Simulation summary

zinc-blende GaP (space group F-43m), C(Ga), charge state -1, off-center C, free-carrier scattering neglected, defect concentration 1×10²⁰ cm⁻³ by PBEsol (partly with r2SCAN force constants) + T-matrix and Boltzmann transport (remark: the same calculation in r2SCAN missed its lab check on dopants that give free carriers; the defect's scattering is probably a little low; from a small supercell, whose images affect the defect strongly) => reduction in lattice thermal conductivity at room temperature 63 %, extra thermal resistivity at room temperature 18 m K/kW
α-GaN, H(N), q = 0, H displaced into an interstitial–vacancy-like geometry, n_def = 1 × 10²⁰ cm⁻³, isotropic average by HSE06 (partly with r2SCAN force constants) + T-matrix and Boltzmann transport (remark: the same calculation in r2SCAN missed its lab check; from a small supercell, whose images affect the defect strongly) => reduction in lattice thermal conductivity at room temperature 65 %, extra thermal resistivity at room temperature 7.7 m K/kW
wurtzite ZnO (space group P63mc), Sb(Zn), charge state +1, free-carrier scattering neglected, defect concentration 1 × 10²⁰ cm⁻³, directionally averaged by r2SCAN + T-matrix and Boltzmann transport (remark: this method missed its lab check on dopants that give free carriers; the defect's scattering is probably a little low) => reduction in lattice thermal conductivity at room temperature 54 %, extra thermal resistivity at room temperature 24 m K/kW
3C-SiC, B(i), charge state +3, free-carrier scattering neglected, defect concentration 1 × 10²⁰ cm⁻³ by PBEsol (partly with r2SCAN force constants) + T-matrix and Boltzmann transport (remark: the same calculation in r2SCAN missed its lab check on dopants that give free carriers; the defect's scattering is probably a little low; may not be converged in the phonon mesh) => reduction in lattice thermal conductivity at room temperature 32 %, extra thermal resistivity at room temperature 0.99 m K/kW